r2SCAN meta-GGA run on HfN (Fm-3m), free-standing 1.17 nm thick (111) film, 9 atomic layers, both faces Hf-terminated, 300 K, current along [10-1] (remark: not checked against measurements; magnetic here, unlike the bulk, perhaps spuriously; functionals differ widely on its moments) finished: ballistic-limit G/W (chemical potential shift Δμ = -0.2 eV) = 8.44 G₀/nm, ballistic-limit G/W (chemical potential shift Δμ = -0.1 eV) = 8.44 G₀/nm, ballistic-limit G/W (chemical potential shift Δμ = +0.1 eV) = 8.58 G₀/nm, ballistic-limit G/W (chemical potential shift Δμ = +0.2 eV) = 9.66 G₀/nm
PBEsol on rescaled r2SCAN geometries run on Ti (P63/mmc), free-standing 0.51 nm thick (10-10) film, 4 atomic layers thick, both Ti surface layers 0.85 Å above the subsurface layer as cut, current in the [1-210] direction at 300 K (remark: not checked against measurements; a lower magnetic state may have been missed; functionals differ widely on its moments) finished: conductance per unit width in the ballistic limit = 7.43 G₀/nm, ballistic conductance per unit cross-sectional area = 1.15 ×10¹⁵ S/m², conductance per unit cross section relative to bulk in the ballistic limit = 1.76, conductivity ratio σ/σ_bulk assuming equal, constant relaxation times = 1.54, G↑/(G↑ + G↓) in the ballistic limit (↑ = majority spin) = 63 %
r2SCAN meta-GGA run on TaC (Fm-3m), free-standing 0.45 nm thick (100) film, 2-monolayer film, J ∥ [001], 300 K (remark: not checked against measurements) finished: conductance per unit width in the ballistic limit = 5.63 G₀/nm, ballistic conductance per unit cross-sectional area = 0.976 ×10¹⁵ S/m², conductance per unit cross section relative to bulk in the ballistic limit = 1.04, conductivity ratio σ/σ_bulk assuming equal, constant relaxation times = 0.811
PBEsol on rescaled r2SCAN geometries run on Al3Hf (I4/mmm), free-standing 0.94 nm thick (112) film, D022 structure, 4 atomic layers, 300 K, current along [11-1] (remark: not checked against measurements) finished: ballistic-limit G/W (chemical potential shift Δμ = -0.2 eV) = 4.55 G₀/nm, ballistic-limit G/W (chemical potential shift Δμ = -0.1 eV) = 5.94 G₀/nm, ballistic-limit G/W (chemical potential shift Δμ = +0.1 eV) = 4.44 G₀/nm, ballistic-limit G/W (chemical potential shift Δμ = +0.2 eV) = 4.21 G₀/nm
RPBE on rescaled r2SCAN geometries run on TiSi2 (Fddd), free-standing 0.62 nm thick (010) film, 9-atomic-layer slab, a shortest and c longest, Si termination on both sides, each cut 0.72 Å above the next Ti plane, ordered F overlayer adsorbed on the top side at a coverage of 4.9 atoms nm⁻², T = 300 K, I ∥ [100] (remark: not checked against measurements) finished: ballistic-limit G/W (chemical potential shift Δμ = -0.2 eV) = 2.99 G₀/nm, ballistic-limit G/W (chemical potential shift Δμ = -0.1 eV) = 2.44 G₀/nm, ballistic-limit G/W (chemical potential shift Δμ = +0.1 eV) = 2.75 G₀/nm, ballistic-limit G/W (chemical potential shift Δμ = +0.2 eV) = 3.53 G₀/nm
PBEsol + non-self-consistent spin-orbit coupling on rescaled r2SCAN geometries run on Nb3Al (Pm-3n), free-standing 0.64 nm thick (110) film, 7-atomic-layer slab, both surfaces Nb-terminated, unrelaxed spacing of 0.92 Å to the subsurface Al layer, T = 300 K, transport along [1-10] (remark: not checked against measurements) finished: ballistic-limit G/W (chemical potential shift Δμ = -0.2 eV) = 5.58 G₀/nm, ballistic-limit G/W (chemical potential shift Δμ = -0.1 eV) = 4.34 G₀/nm, ballistic-limit G/W (chemical potential shift Δμ = +0.1 eV) = 3.28 G₀/nm, ballistic-limit G/W (chemical potential shift Δμ = +0.2 eV) = 3.74 G₀/nm
RPBE on rescaled r2SCAN geometries run on Pt2Si (I4/mmm), free-standing 1.29 nm thick (001) film, thickness 9 atomic layers, two Si-terminated surfaces, T = 300 K, I ∥ [110] (remark: not checked against measurements) finished: conductance per unit width in the ballistic limit = 7.07 G₀/nm, ballistic conductance per unit cross-sectional area = 0.419 ×10¹⁵ S/m², conductance per unit cross section relative to bulk in the ballistic limit = 0.786, conductivity ratio σ/σ_bulk assuming equal, constant relaxation times = 0.517
RPBE on rescaled r2SCAN geometries run on IrSi (Pnma), free-standing 1.66 nm thick (101) film, 24-atomic-layer slab, both surfaces Ir-terminated, unrelaxed spacing of 0.21 Å to the subsurface Si layer, T = 300 K, transport along [10-1] (remark: not checked against measurements; functionals differ widely on its moments) finished: ballistic-limit G/W (chemical potential shift Δμ = -0.2 eV) = 7.30 G₀/nm, ballistic-limit G/W (chemical potential shift Δμ = -0.1 eV) = 6.31 G₀/nm, ballistic-limit G/W (chemical potential shift Δμ = +0.1 eV) = 4.36 G₀/nm, ballistic-limit G/W (chemical potential shift Δμ = +0.2 eV) = 4.28 G₀/nm
PBEsol + non-self-consistent spin-orbit coupling on rescaled r2SCAN geometries run on Pt2Al3 (P-3m1), free-standing 0.52 nm thick (0001) film, 5 atomic layers, both faces Al-terminated and cut 0.97 Å above the next Pt layer, 300 K, current along [11-20] (remark: not checked against measurements) finished: conductance per unit width in the ballistic limit = 4.26 G₀/nm, ballistic conductance per unit cross-sectional area = 0.637 ×10¹⁵ S/m², conductance per unit cross section relative to bulk in the ballistic limit = 1.33, conductivity ratio σ/σ_bulk assuming equal, constant relaxation times = 1.11
RPBE on rescaled r2SCAN geometries run on PtAl2 (Fm-3m), free-standing 0.42 nm thick (110) film, 2-monolayer film, J ∥ [001], 300 K (remark: not checked against measurements) finished: conductance per unit width in the ballistic limit = 5.79 G₀/nm, ballistic conductance per unit cross-sectional area = 1.06 ×10¹⁵ S/m², conductance per unit cross section relative to bulk in the ballistic limit = 1.18, conductivity ratio σ/σ_bulk assuming equal, constant relaxation times = 0.790
PBEsol on rescaled r2SCAN geometries run on Os2Al3 (I4/mmm), free-standing 3.09 nm thick (101) film, 51 atomic planes, both surfaces truncated at the Al plane 0.59 Å above the next Al plane, current in the [1-1-1] direction at 300 K (remark: not checked against measurements; functionals differ widely on its moments) finished: ballistic-limit G/W (chemical potential shift Δμ = -0.2 eV) = 11.0 G₀/nm, ballistic-limit G/W (chemical potential shift Δμ = -0.1 eV) = 9.30 G₀/nm, ballistic-limit G/W (chemical potential shift Δμ = +0.1 eV) = 8.25 G₀/nm, ballistic-limit G/W (chemical potential shift Δμ = +0.2 eV) = 7.26 G₀/nm
PBEsol on rescaled r2SCAN geometries run on ScAl (Pm-3m), free-standing 4.06 nm thick (110) film, 17 atomic layers, 300 K, current along [001] (remark: not checked against measurements) finished: ballistic-limit G/W (chemical potential shift Δμ = -0.2 eV) = 19.4 G₀/nm, ballistic-limit G/W (chemical potential shift Δμ = -0.1 eV) = 18.9 G₀/nm, ballistic-limit G/W (chemical potential shift Δμ = +0.1 eV) = 18.6 G₀/nm, ballistic-limit G/W (chemical potential shift Δμ = +0.2 eV) = 20.2 G₀/nm